Pd$_{25}$Ge$_9$ (space group P$\bar{3}$, trigonal), substitutional Sb impurity at the Ge site ($\mathrm{Sb_{Ge}}$) (8-fold site), on 1 of 9 sublattice sites / PBEsol / ΔE$_{sub}$ 0.43 eV
ScAgZn2 (space group F-43m), Mg substituting for Ag, 1 in 8 / r2SCAN+SOC (remark: doubtful: it includes the strain energy of another functional's geometry) / ΔE$_{sub}$ 0.34 eV
Ca2Ir3ZnGa4 (space group P-4m2), Hg substituting for Ga (site 2 of 3), 1 in 16 / PET-MAD-S 1.6 (machine-learned potential) / ΔE$_{sub}$ 1.78 eV
LaZnGa$_3$ (space group I4mm, tetragonal), substitutional Li impurity at the Ga site ($\mathrm{Li_{Ga}}$) (5-fold site), on 1 of 15 sublattice sites / r2SCAN+SOC / ΔE$_{sub}$ 0.54 eV
Y3ZrAs4 (space group Cmmm), Ge substituting for As (next to 4 Y and 2 Zr), 1 in 16 / PBEsol / ΔE$_{sub}$ 1.13 eV
CdGa$_2$O$_4$ (cadmium gallate) (space group Ama2, orthorhombic), substitutional Cl impurity at the O site ($\mathrm{Cl_{O}}$) (site 1 of 3), on 1 of 24 sublattice sites / r2SCAN+D3(BJ) / ΔE$_{sub}$ 2.14 eV
ZrAuAl$_2$ (space group P4/mmm, tetragonal), substitutional Li impurity at the Au site ($\mathrm{Li_{Au}}$), on 1 of 8 sublattice sites / r2SCAN+SOC (remark: doubtful: it includes the strain energy of another functional's geometry) / ΔE$_{sub}$ 1.12 eV
InTe (space group Fm-3m), Be substituting for In, 1 in 16 / HSE06 / ΔE$_{sub}$ 0.80 eV
BaBiBS$_4$ (space group P$\bar{1}$, triclinic), substitutional In impurity at the B site ($\mathrm{In_{B}}$), on 1 of 6 sublattice sites / optB88-vdW (remark: doubtful: it includes the strain energy of another functional's geometry) / ΔE$_{sub}$ 1.24 eV
RuB2 (space group Pmmn), Nb substituting for Ru, 1 in 8 / PET-MAD-S 1.6 (machine-learned potential) / ΔE$_{sub}$ 0.51 eV
ordered Sn$_{0.5}$Ge$_{0.25}$Si$_{0.25}$O$_2$ (space group C2, monoclinic), substitutional Sb impurity at the Sn site ($\mathrm{Sb_{Sn}}$), on 1 of 4 sublattice sites / PBEsol / ΔE$_{sub}$ 1.38 eV
MgLaZnIn$_2$ (space group I$\bar{4}$m2, tetragonal), substitutional Si impurity at the In site ($\mathrm{Si_{In}}$), on 1 of 10 sublattice sites / PBEsol / ΔE$_{sub}$ -0.23 eV
ordered Sn$_{0.5}$GeSi$_{1.5}$N$_4$ (space group R$\bar{3}$m, rhombohedral), substitutional P impurity at the N site ($\mathrm{P_{N}}$) (next to 1 Ge and 3 Si), on 1 of 16 sublattice sites / HSE06 / ΔE$_{sub}$ 3.07 eV
Sr$_2$CaAg$_2$Al$_7$ (space group C2/m, monoclinic), substitutional Cd impurity at the Al site ($\mathrm{Cd_{Al}}$) (6-fold site), on 1 of 21 sublattice sites / r2SCAN / ΔE$_{sub}$ 0.17 eV
La$_3$HfSb$_5$ (space group P6$_3$/mcm, hexagonal), substitutional Zr impurity at the La site ($\mathrm{Zr_{La}}$), on 1 of 12 sublattice sites / PBEsol / ΔE$_{sub}$ 1.92 eV
YAl6 (space group P4/nbm), Zr substituting for Y, 1 in 4 / WC (remark: doubtful: it includes the strain energy of another functional's geometry) / ΔE$_{sub}$ 0.82 eV
RuO$_2$ (ruthenium dioxide) (space group C2/m, monoclinic), substitutional N impurity at the O site ($\mathrm{N_{O}}$) (site 1 of 3), on 1 of 24 sublattice sites / HSE06 / ΔE$_{sub}$ 2.33 eV
Hf$_3$Zr$_3$AuSb$_2$ (space group P31m, trigonal), substitutional Bi impurity at the Sb site ($\mathrm{Bi_{Sb}}$), on 1 of 6 sublattice sites / PBEsol / ΔE$_{sub}$ 0.96 eV
Zr$_3$Mo$_3$N$_4$ (space group R32, rhombohedral), substitutional Ta impurity at the Zr site ($\mathrm{Ta_{Zr}}$), on 1 of 12 sublattice sites / r2SCAN / ΔE$_{sub}$ 1.07 eV
CsHF (space group C2/m, monoclinic), substitutional Ba impurity at the Cs site ($\mathrm{Ba_{Cs}}$), on 1 of 8 sublattice sites / HSE06 (remark: doubtful: it includes the strain energy of another functional's geometry) / ΔE$_{sub}$ -0.74 eV
ZrNi2Al5 (space group I4/mmm), Ti substituting for Zr, 1 in 5 / optB86b-vdW (remark: doubtful: it includes the strain energy of another functional's geometry) / ΔE$_{sub}$ 0.51 eV
Nb2Ru6B (space group Fm-3m), Ti substituting for Nb, 1 in 8 / optB86b-vdW (remark: doubtful: it includes the strain energy of another functional's geometry) / ΔE$_{sub}$ -0.17 eV
stannite-type Cu$_2$ZnSiTe$_4$, substitutional vanadium impurity at the Si site, on 1 of 4 sublattice sites / r2SCAN / ΔE$_{sub}$ -0.36 eV
Sr6SeTe5 (space group C2/m), Bi substituting for Te (site 1 of 3), 1 in 15 / AM05 (remark: doubtful: it includes the strain energy of another functional's geometry) / ΔE$_{sub}$ 2.74 eV
ordered In$_{0.5}$Ga$_{0.5}$P$_{0.5}$As$_{0.5}$ (space group P222$_1$, orthorhombic), substitutional Se impurity at the As site ($\mathrm{Se_{As}}$), on 1 of 8 sublattice sites / PBEsol / ΔE$_{sub}$ 0.17 eV
AuGaS$_2$ (space group R$\bar{3}$m, rhombohedral), substitutional As impurity at the S site ($\mathrm{As_{S}}$), on 1 of 14 sublattice sites / r2SCAN+rVV10 / ΔE$_{sub}$ 2.20 eV
hexagonal WO3 (space group P6/mmm), Ag substituting for W, 1 in 6 / r2SCAN / ΔE$_{sub}$ 13.63 eV
Si$_5$C (space group P$\bar{4}$m2, tetragonal), substitutional B impurity at the C site ($\mathrm{B_{C}}$), on 1 of 8 sublattice sites / PET-MAD-S 1.6 (machine-learned potential) / ΔE$_{sub}$ -0.39 eV
Sc$_4$S$_3$ (space group Cmmm, orthorhombic), substitutional Br impurity at the S site ($\mathrm{Br_{S}}$) (site 1 of 2), on 1 of 12 sublattice sites / PBEsol / ΔE$_{sub}$ 2.20 eV
Ag$_6$SnSb (space group P4/mmm, tetragonal), substitutional In impurity at the Sn site ($\mathrm{In_{Sn}}$), on 1 of 4 sublattice sites / AM05 (remark: doubtful: it includes the strain energy of another functional's geometry) / ΔE$_{sub}$ -0.02 eV
MgScCrS$_4$ (space group Imma, orthorhombic), substitutional Ti impurity at the Sc site ($\mathrm{Ti_{Sc}}$), on 1 of 4 sublattice sites / TM (remark: doubtful: it includes the strain energy of another functional's geometry) / ΔE$_{sub}$ 1.56 eV
TiSi$_3$C$_4$ (space group Amm2, orthorhombic), substitutional Nb impurity at the Ti site ($\mathrm{Nb_{Ti}}$), on 1 of 6 sublattice sites / HSE06 (remark: doubtful: a missing or small moment may come from starting with too little spin, or none) / ΔE$_{sub}$ 1.99 eV